r²SCAN on r²SCAN+rVV10 geometries run on α-cristobalite SiO2(101) with 4.9 single silanols per nm², C atom (in C6H20HfLaN3O2; bonded to 3 H, N and La) of the adsorbed product of the step La-O-H* + Hf(NMe2)4 → La-O-Hf(NMe2)3* + HNMe2 (earlier: LaCp3 binds at O-H and loses Cp as CpH, then H2O replaces the grafted group's Cp with OH, releasing CpH (twice)), coverage 0.61 per nm² (remark: the product may have lower forms; less sure, as electrons probably drifted into a level that the hole pulls down) finished: Bader atomic charge q(C) in the core-hole final state, hole charge counted = -0.79 e, change in adsorbate Bader electron population from the ground state to the core-hole state (overestimates electron transfer) = 0.10
r²SCAN on HSE06 geometries run on diamond cubic Si (Fd-3m), Mo on Si's site, charge -1, spin 1/2, about D2d symmetry, nucleus: Mo with 4 Si at 2.41 Å, part of the defect and with the most spin (remark: not checked against measurements) finished: CQ(⁹⁵Mo) = -2.41 MHz
RPBE ΔSCF on r²SCAN+rVV10 geometries run on Ru(0001) slab with an ordered (2×2) overlayer of O adatoms in threefold hcp positions (¼ monolayer), surface O atom (bonded to Ru, and to W of the adsorbate; 0.8 Å above the adsorbate-free surface's top heavy atom) beside intact adsorbed WF6, coverage 0.99 × 10¹⁴ cm⁻² (remark: its lab check passed, but had no case like this; partly dissociated, with a bond stretched by over 18%; a bond of the surface opens) finished: O 1s core-level binding energy relative to EF (calibrated against one experimental peak) = 530.21 eV
harmonic transition-state theory on optB88-vdW//rev-vdW-DF2 run on dissociation of adsorbed SiHOCH3 to adsorbed CH3O and SiH on Si-terminated HfSi(210) (lattice constants b < c < a) (remark: the same calculation in rev-vdW-DF2 missed its lab check on barriers) finished: log10 k_fwd (s⁻¹) at 200 °C = 9.2, log10 k_fwd (s⁻¹) at 300 °C = 10.0, log10 k_fwd (s⁻¹) at 400 °C = 10.5, log10 of the reverse reaction rate per site in s⁻¹ at unit coverages and 300 °C = 9.4
PBEsol on HSE06 geometries run on monoclinic HfZrO4 (Pc, monoclinic), copper on the hafnium site (Cu_Hf), polar orthorhombic phase, Hf and Zr in alternate (001) planes, charge +1, spin 2, about C1 symmetry, nucleus: O with 1 Cu at 2.04 Å, 1 Zr at 2.38 Å and 1 Hf at 2.39 Å, 2.04 Å from the atom with the most spin, mean of 2 alike (remark: this charge is never the stable one; a lower, rearranged state exists; not a gapped ground state in this method) finished: isotropic part of the ¹⁷O hyperfine tensor = -15.8 MHz, anisotropic part b of the ¹⁷O hyperfine interaction (A∥ = a_iso + 2b) = -18.0 MHz, ¹⁷O CQ = -6.70 MHz, N↑ − N↓ in the atom's Voronoi cell = 0.779 electrons
r²SCAN + T-matrix and Boltzmann transport run on BN (F-43m), interstitial C, charge +1, 1 unpaired electron, no free-carrier scattering, 1e20 defects/cm³ (remark: this method missed its lab check on dopants that give free carriers; the defect's scattering is probably a little low; leaves out scattering by the defect's spin or reorientation) finished: lattice thermal conductivity reduction at room temperature = 53 %, increase in thermal resistivity at room temperature = 1.4 m K/kW
RPBE run on the Σ35 (513)[11-2] symmetric tilt grain boundary in rock-salt TiN (remark: not checked against measurements) finished: γGB = 2.135 J/m²
r²SCAN-D4//ωB97X-D3(BJ) run on gas-phase ion-pair formation e⁻ + NbO(OMe)2 → Nb(OMe)2⁺ + O⁻ + e⁻ (remark: not checked against measurements) finished: 0 K thermochemical threshold energy = 12.78 eV
PBE0-D3(BJ) run on gas-phase reaction InMe2(NEt2) → InMe2 + NEt2 (remark: not checked against measurements) finished: bond-breaking enthalpy at 298 K = 243.9 kJ mol⁻¹, ΔS of reaction at T = 298 K and p = 1 bar = 189 J/(mol K)
B3LYP-D4/C-PCM run on third transition state in the aqueous cleavage of the Ge-O bond of Ge(OH)3-OGe(OH)3 (a cluster model of GeO2) by HF2⁻ with NH4⁺, 3 further explicit waters, etchant at 1 mol/L, its parts already together, associative path; at this point: Ge-O breaks finished: Ge(central)–O(leaving) bond length = 2.702 Å, imaginary-mode frequency νi (magnitude) = 80 cm⁻¹
harmonic transition-state theory on RPBE//rev-vdW-DF2 run on surface reaction (CH3)2NNH2_ads → N(CH3)2_ads + NH2_ads at the Hf/N-terminated (100) surface of HfN (remark: the program warned about an electronic state) finished: log10 k_fwd (s⁻¹) at 200 °C = 11.5, log10 k_fwd (s⁻¹) at 300 °C = 11.9, log10 k_fwd (s⁻¹) at 400 °C = 12.1, log10 of the reverse reaction rate per site in s⁻¹ at unit coverages and 300 °C = -15.6, base-10 logarithm of the reactive sticking coefficient at 300 °C = -4.1
PBE0-D3(BJ)/SMD//B3LYP-D4 with no outer waters run on the aqueous equilibrium [Ni(H2O)6]²⁺ + Br⁻ ⇌ [NiBr(H2O)5]⁺ + H2O (remark: the same calculation in ωB97M-V/SMD missed its lab check; the method's mean absolute error on like measurements is 8.8 log units) finished: common logarithm of the equilibrium binding constant at 25 °C = 7.2